Calculated properties

Calculations on VFe2Pd8 (C2/m) with r²SCAN yield a mean Bader basin volume V_Bader of V of 10.2 Å3, a mean Bader basin volume V_Bader of Fe of 10.7 Å3 and a mean Bader basin volume V_Bader of Pd of 15.9 Å3.